Calculated properties

MgCN2 [R-3m], Sb substituting for C, 1 in 8 by HSEsol -> theoretical largest energy gap near the Fermi level 1.280 eV, theoretical energy gap between occupied and unoccupied states 1.280 eV, M_tot per cell 1 μ_B, maximum local spin moment 0.230 μ_B
Mn5 P8 Sc4 Ti6 Zr1 [No. 35] by SevenNet-l3i5 (machine-learned potential) -> heat of formation -1.00 eV atom⁻¹
half-Heusler HfRuSb, neutral vacant Hf site, 24-atom cell by r2SCAN meta-GGA -> density of states within about 0.4 eV of the Fermi energy 0.787 states/eV per atom
Ag1 Al1 Cu1 [No. 107], (100) slab, 4.7 Å film by GGA-PBEsol -> density of states within about 0.2 eV of the Fermi energy 0.314 states/eV per atom
Ba1 Sn2 Zn1 [No. 15], Zn-site Ag, 1 in 8 by AM05 -> density of states within about 0.4 eV of the Fermi energy 0.315 states/eV per atom
Ag4 Au1 [No. 139], (101) slab, 8.5 Å film by r2SCAN meta-GGA -> vacuum work function 4.23 eV
Co1 Ru1 Sc1 Zr1 [No. 216], (110) slab, 11.2 Å film by GGA-PBEsol -> specific surface energy 2.11 J/m²
Hf4 S3 Se7 Sn1 [No. 156] by PET-OMat-S+D3(BJ) (machine-learned potential) -> elastic constant C44 12.21 GPa, Poisson's ratio (Voigt–Reuss–Hill average) 0.234
Ta4NbV3C8 [Pmm2], Ge substituting for C (site 4 of 6), 1 in 16 by HSE06 hybrid DFT -> energy of substitution 4.24 eV
Cu2 In1 Mg1 [No. 225] by PET-OMat-S (machine-learned potential) (remark: without LO-TO splitting) -> ω_max(Γ) 238 cm⁻¹
Cu1 Hf1 Pd1 Pt1 [No. 119], (100) slab, 9.9 Å film by r2SCAN+SOC -> specific surface energy 2.25 J/m²
Al2 Au1 Cu3 [No. 141], (001) slab, 17.2 Å film by BEEF-vdW -> density of states within about 0.2 eV of the Fermi energy 0.291 states/eV per atom
orthorhombic platinum silicide [No. 62], Pt-site Mg, 1 in 16 by PET-OMat-S (machine-learned potential) -> energy of substitution 1.74 eV
As2 In4 P1 Sb1 [No. 115], neutral vacant P site, 32-atom cell, from the pure elements by GGA-PBEsol -> formation energy E_f 2.34 eV
B2 Ni7 Sc3 [No. 12], neutral vacant Sc site (16-fold site), 36-atom cell, from the pure elements by GGA-PBEsol -> formation energy E_f 2.06 eV
neptunyl fluoride [No. 166], nanosheet, 1 layer by rVV10 (remark: doubtful: the gap is so narrow that the bands may be inverted) -> hole effective mass (harmonic mean over directions) 7.500 m0
Ir1 Nb8 [No. 69], (001) slab, 13.7 Å film by DFT-LDA -> vacuum work function 4.32 eV
BaTiO3 [C2221], Y substituting for Ba (site 1 of 2), 1 in 6 by HSE06 hybrid DFT (remark: doubtful) -> M_tot per cell 0.500 μ_B, maximum local spin moment 0.328 μ_B
Ba2 La1 O6 Ta1 [No. 12] by DD-r2SCANH -> theoretical largest energy gap near the Fermi level 6.078 eV, theoretical energy gap between occupied and unoccupied states 6.078 eV
Zr3Pd2In [P4/mmm], (110) surface, 4.4 Å film by r2SCAN meta-GGA -> theoretical bandgap energy 0.00 eV
Cu1 Ti3 [No. 221], Ti-site Ta, 1 in 24 by r2SCAN meta-GGA -> energy of substitution 0.11 eV
Ba1 Se2 Te1 [No. 15], (001) slab, 14.4 Å film by HSE06 hybrid DFT -> IP 5.38 eV
Ir2 Rh1 [No. 139], (100) slab, 5.4 Å film by r2SCAN meta-GGA -> mean nearest-neighbour distance 2.555 Å, film thickness t from the outermost nuclear positions 3.737 Å, shortest interatomic distance 2.542 Å
KIrS2 [P-3m1], (11-20) surface, 7.3 Å film by optB88-vdW -> electron affinity 3.24 eV
silica [No. 72], Si-site Bi (site 1 of 2), 1 in 12 by GGA-PBEsol -> M_tot per cell 1 μ_B, maximum local spin moment 0.226 μ_B
As1 Au4 Cs1 P1 Rb1 [No. 22] by r2SCAN meta-GGA -> avg. distance from As to its 4 NNs 2.443 Å
Ba1 Bi1 F2 Sr1 [No. 107], neutral native F interstitial, 25-atom cell by GGA-PBEsol (remark: doubtful: a reported test of magnetic order or of stability may not show what is said of it) -> density of states within about 0.4 eV of the Fermi energy 0.085 states/eV per atom
Au1 Pd1 Sc1 Zn1 [No. 216], (110) slab, 6.8 Å film by DFT-LDA (remark: doubtful: the k-mesh, or the interpolation on it, may be too coarse) -> density of states within about 0.2 eV of the Fermi energy 0.608 states/eV per atom
Ag2 Ca1 La2 Sr1 Te6 [No. 6] by r2SCANh (remark: doubtful: it includes the strain energy of another functional's geometry) -> mixing energy relative to CaLaAgTe3 and SrLaAgTe3 in the P21/m structure 2.619 meV atom⁻¹
Ge2 I6 Mg1 [No. 2], neutral native Mg interstitial, 36-atom cell, from the pure elements by r2SCAN+rVV10 -> formation energy E_f 0.07 eV
Hf1 Pt2 S8 Zr1 [No. 10] by HSE06+D3 -> lattice constant a 8.229 Å, b-axis lattice constant 3.587 Å, unit-cell parameter c 8.494 Å, density 6.069 g/cc, mean nearest-neighbour distance 2.428 Å, avg. distance from Zr to its 6 NNs 2.547 Å
B2 Co1 Fe1 La1 [No. 119], neutral Co antisite on the B site, 25-atom cell by GGA-PBEsol (remark: doubtful: the average over energy may be far from the value at the Fermi level itself, and can even change the other way) -> density of states within about 0.4 eV of the Fermi energy 0.835 states/eV per atom